DFT results

Task: estimate the r2SCAN result for F occupying the oxygen site in a-InGaZnO4 cooled from the melt at 3 K/ps (O site, original bond lengths Zn–O 2.02 Å, In–O 2.07 Å, Zn–O 2.10 Å, In–O 2.12 Å) (remark: a learned potential made the glass; not checked against measurements; one site in one model).
Answer: reaction energy of filling the O vacancy (negative if favourable) (from ½F2, charge 0 when empty and +1 when filled, Fermi level at the conduction band minimum) -4.44 eV and reaction energy of filling the O vacancy (negative if favourable) (from ½F2, charge +2 when empty and +1 when filled, Fermi level at the conduction band minimum) -4.43 eV